DFT results

According to r2SCAN, Li3AgCr2O8 (space group P-4, tetragonal) has a volume of 13 Å³/atom. According to r2SCAN, AcPO4 (space group P6222, hexagonal) has a volume of 18 Å³/atom. At the r2SCAN+rVV10 level, MgZrRhTl (space group F-43m, cubic) shows a volume of 19 Å³/atom. At the HSE06+D3 level, Ag2Ga2TeSe3 (space group C2) shows a volume of 25 Å³/atom. According to PBEsol, PdAgBe4 (space group F-43m) has a volume of 10 Å³/atom. According to r2SCAN+rVV10, NbPdSi (space group Pnma, orthorhombic) has a volume of 15 Å³/atom. At the r2SCAN level, LiMnP2 (space group P63/mmc) shows a volume of 14 Å³/atom. At the r2SCAN+rVV10 level, Bi2TeCl (space group R-3m) shows a volume of 34 Å³/atom.